DFT results

At the GGA-PBEsol level, Cl4Cs2F2Ti (space group C2/m) shows an onset energy of strong light absorption (abs. coeff. 10/μm) of 2.616 eV, a spectral reflectance at 589 nm of 11.68 %, an index of refraction at 589 nm of 2.038, an extinction coefficient κ (λ = 589 nm) of 0.001, an index of refraction at 193 nm of 1.685 and an extinction coefficient κ (λ = 193 nm) of 0.149. According to B1WC, As4Se7Sn (space group P-3m1) (-1.2% uniaxial strain along [11-20]) has a calculated lowest direct bandgap of 0.831 eV. According to GGA-PBEsol, ordered ZrSi1.5Ge0.5 (space group Amm2) has a mean atomic volume of 16.7 Å³/atom. At the HSE06 hybrid DFT level, Ag3RhSr4 (space group R-3m) shows an average DOS within approximately ±0.2 eV of the Fermi level of 0.458 states/eV per atom, a GH of 14.94 GPa, a VRH-averaged elastic modulus E of 38.68 GPa, an elastic modulus C11 of 49.07 GPa, an elastic modulus C12 of 24.00 GPa and an elastic modulus C13 of 20.01 GPa. According to r2SCAN meta-GGA, Ru2CoPtNi2 (space group P4mm) (on the lattice of Fe2CoPtNi2) has an average DOS within approximately ±0.2 eV of the Fermi level of 1.138 states/eV per atom, a spin polarization around the Fermi energy of -12.37 % and a largest atomic spin magnetic moment of 1.792 μB. At the HSE06 hybrid DFT level, As4CaGa2Sr2 (space group C2/m) (on the lattice of Sr2CaIn2As4) shows a calculated lowest direct bandgap of 0.415 eV. At the GGA-PBEsol level, Co2Ni3Pt5 (space group C2/m) shows an average DOS within approximately ±0.2 eV of the Fermi level of 1.272 states/eV per atom, a spin polarization around the Fermi energy of -55.52 % and a largest atomic spin magnetic moment of 1.906 μB. At the MACE-MPA-0 (machine-learned potential) level, CoFeGeV (space group P4mm) shows a GH of 41.20 GPa, a VRH-averaged elastic modulus E of 113.3 GPa, an elastic modulus C11 of 156.8 GPa, an elastic modulus C12 of 147.1 GPa, an elastic modulus C13 of 125.3 GPa and an elastic modulus C33 of 270.1 GPa.